Calculated properties

Calculations on MoCl5 adsorbed on a full inhibitor layer of trimethoxy(phenyl)silane (bound by SiPh(OMe)3 → SiC9H13O3* + ½ H2; 1.3 per nm²), less one molecule per cell, on bare W(110) (1.48 nm² cell) with r2SCAN+rVV10 yield a shortest Cl–W distance between the molecule and the surface (Cl in the molecule, W in the surface) of 2.43 Å, a shortest Mo–W distance between the molecule and the surface (Mo in the molecule, W in the surface) of 2.61 Å, a z(Mo, precursor) − z(top heavy atom, undisturbed layer) of -3.1 Å and a net Bader charge on the adsorbed molecule of -1.82 e.